Calculated properties

monoclinic HfO2, complex of a fluorine dopant on an oxygen site and an indium dopant on a hafnium site (F_O–In_Hf), charge -2, on the O site with 3 Hf at 2.04 to 2.14 Å, atom: In with 4 O at 2.13 to 2.70 Å, part of the defect; HSE06 ΔSCF on r2SCAN geometries (remark: such values missed their lab check, which had only other elements); In 3d core-level shift with respect to In_Hf in the -1 charge state -0.55 eV
In-Ga-Zn oxide (amorphous, 10:1:1 metal atomic ratio), O atom (bonded to 4 In; 3.47 Å from the defect) at interstitial H (charge +1; as a hydroxyl; nearest metals In at 2.7 Å, In at 2.7 Å, In at 2.7 Å, In at 3.2 Å and In at 3.2 Å); r2SCAN (remark: such values missed their lab check; a learned potential made the glass; the structure isn't a minimum in HSE06); ¹⁷O quadrupole coupling constant (C_Q) 2.06 MHz; asymmetry parameter of the nuclear quadrupole interaction 0.18
periclase (MgO), osmium dopant on a magnesium site (Os_Mg), net spin 2 μB at charge +2 and 1 μB at charge +1; r2SCAN (remark: such values missed their lab check); spectral width of the emission at T = 0 K (e⁻ capture, initial q = +2) 0.70 eV
thermal ALD of CuAl2 on Al/Cu-terminated θ-CuAl2(101) from [CuCl]3, then AlI3, then H2, doses: 10 Pa for 2 s then 100 Pa for 10 s then 100 Pa for 10 s, with 5 s purges; a mean-field microkinetic model on r2SCAN+rVV10//rev-vdW-DF2 (worse than guessing on published processes) (remark: this model missed its lab check; growth may be false or begin too cold, as the functionals may put it too far downhill; growth from the precursor alone may be false; saturation is unsure, as dense layers rebuild the surface; self-limited growth, off the film's composition); net Al GPC at 300 °C 0.00 atoms/nm²; net Cu GPC at 300 °C 4.0 atoms/nm²; net Al GPC at 400 °C 0.00 atoms/nm²; net Cu GPC at 400 °C 10 atoms/nm²
amorphous In-Ga-Zn oxide (In:Ga:Zn = 2:3:1), O atom (bonded to 1 In, 1 Ga and 2 Zn; 2.91 Å from the defect) at an O vacancy (charge 0; the missing O was bonded to 2 Ga and 1 Zn; nearest metals Ga at 0.9 Å, Ga at 2.0 Å, Zn at 2.2 Å, Zn at 2.9 Å and Ga at 3.2 Å); LAK on r2SCAN geometries (remark: such values missed their lab check; a learned potential made the glass; includes a lasting rearrangement of the glass); ¹⁷O quadrupole coupling constant (C_Q) 2.72 MHz
SnSe2 with a parallel MgBr2 layer on top displaced halfway from AbC AbC to AbC BcA registry, sites lettered from the bottom, anions in capitals, strained to a common lattice; rev-vdW-DF2 (remark: not checked against measurements); electrostatic potential jump from the vacuum below to the vacuum above 125.6 mV
COOH adsorbed on Mo(321) precovered with 1.8 acac per nm², 1.67 nm² cell, acac: acetylacetonate; rev-vdW-DF2 (remark: this method missed its lab check on clean surfaces; the layer has a lower arrangement that the search missed); E_form (ref. H2O(g), CH4(g), H2(g)) 0.31 eV
amorphous organosilica (SiCOH) with a quarter of its siloxane linkages replaced by Si-CH2-Si (represented by Si32C16O48H32), reaction Si-C + CH3OH → Si-OCH3 + H-C of one molecule with one Si-C bond, at one 1.86 Å bond picked as typical, with the attacked Si bonded to 2 O and 2 C, and the leaving C to 2 H and 2 Si at angles of 108°, 110° and 118° to the bond; r2SCAN+rVV10 (remark: this method missed its lab check on reaction energies; the glass is a bond-switching model); ΔG_rxn (25 °C, each gas at 1 bar) 0.12 eV; ΔG_rxn (400 °C, each gas at 1 bar) 0.75 eV; ΔG_rxn (900 °C, each gas at 1 bar) 1.55 eV
ZrSiO4 (I41/amd), N on O's site, net spin 1 μB at charge +4 and 2 μB at charge +3; HSE06 (remark: it has rearranged away from the named sites; the same atoms are lower as another defect; one charge is never the lowest (negative U); from an extrapolated curve; such values missed their lab check); relaxation energy in charge state +4, from the equilibrium geometry of charge state +3 4.13 eV
gaseous CdBr2, name: cadmium dibromide; G0W0@ωB97X-D3(BJ)//ωB97X-D3(BJ) (remark: not checked against measurements); binding energy of occupied level 8, counted from the highest, with levels of like energy grouped 24.2 eV
Lu-doped antipolar orthorhombic Pbca ZrO2 with 6.25% Lu on the cation sites and 1.56% charge-compensating O vacancies on the O sites, clamped to the polar phase's (001) plane at 0% biaxial strain, in its own lowest orientation, one quasi-random Zr30Lu2O63 cell; LDA (remark: not checked against measurements); total energy relative to the ferroelectric orthorhombic (Pca2_1) film -8.3 meV per formula unit
aqueous Al-N scission with OH⁻ as the etching species (Al(OH)2(H2O)-NH2 cluster for AlN), 3 further explicit waters, etchant at 1 mol/L, hydrolysis; LC-ωPBE-D3(BJ)/SMD//B3LYP-D4 (remark: this method missed its lab check; the metal has fewer neighbors than in many solids, so may react far more easily than its film; the metal may hold too few waters; ωB97M-V's barriers on metals are below measured ones); Gibbs energy of activation at 25 °C taken as the largest increase from the reactants or any preceding minimum 6.1 kJ mol⁻¹; lg(k/s⁻¹) per bond from Eyring theory at 25 °C and c(etchant) = 1 mol/L 11.7
In-Ga-Zn oxide (amorphous, 1:2:1 metal atomic ratio), O atom (bonded to 1 In, 1 Ga and 1 Zn; 3.37 Å from the defect) at interstitial H (charge -1; as a hydroxyl; nearest metals Ga at 2.2 Å, Zn at 2.4 Å, Zn at 2.5 Å, Ga at 2.5 Å and Zn at 2.6 Å); LAK on r2SCAN geometries (remark: such values missed their lab check; a learned potential made the glass; metals trap two of the electrons, and in HSE06 such forms are almost never as stable as charge +1; includes a lasting rearrangement of the glass); ¹⁷O quadrupole coupling constant (C_Q) 5.12 MHz
hydroxyl-covered anatase TiO2(001) with a terminal OH density of 4.7 × 10¹⁴ cm⁻², C atom (bonded to 3 H and C) of intact adsorbed BuOH, coverage 0.78 per nm²; PBEsol ΔSCF on r2SCAN+rVV10 geometries (remark: the real surface's full reconstruction is left out); C 1s core-level binding energy (CLBE, from the surface's pre-adsorption vacuum level, aligned to one measured peak) 290.09 eV
zircon-type HfSiO4, complex of a phosphorus dopant on a silicon site and a titanium dopant on a hafnium site (P_Si–Ti_Hf), charge -2, spin 1/2, about C1 symmetry, nucleus: O with 1 P at 1.56 Å and 1 Hf at 2.07 Å, 2.75 Å from the atom with the most spin; DD-PBE0 on HSE06 geometries; ¹⁷O A_iso -10.2 MHz; anisotropic part b of the ¹⁷O hyperfine interaction (A∥ = a_iso + 2b) -2.31 MHz; CQ(¹⁷O) -5.76 MHz; integrated spin magnetization in the atom's Voronoi volume 0.016 electrons
gas-phase ligand exchange Sc(N(CH3)2)3 + Zn(C2H5)2 → Sc(N(CH3)2)2(C2H5) + Zn(N(CH3)2)(C2H5); collision-limit rate theory on PW6B95-D3(BJ)//ωB97X-D3(BJ) (remark: not checked against measurements; no saddle was found, and the real rate may be far lower); upper bound on log10(k∞/cm³ molecule⁻¹ s⁻¹) at 100 °C -19.0; upper bound on log10(k∞/cm³ molecule⁻¹ s⁻¹) at 200 °C -16.8; upper bound on log10(k∞/cm³ molecule⁻¹ s⁻¹) at 300 °C -15.3; upper bound on log10(k∞/cm³ molecule⁻¹ s⁻¹) at 400 °C -14.2